First-principles data

- Si(100)-(2×1), with one H on each dimer atom, after adding 5.1 HF per nm², one impact of a neutral 25 eV Ar atom, impinging along the normal, aimed 0.1 Å from the highest Si, with the line 1.17 Å from an H atom 1.0 Å over the top and 1.29 Å from an H atom 0.5 Å over the top, surface at 0 K: r²SCAN (remark: not checked against measurements; a longer run might end differently; one trajectory, not a mean) lasting energy change (of the relaxed slab and whatever left it, at rest, over the untouched slab and the free projectile) 2.56 eV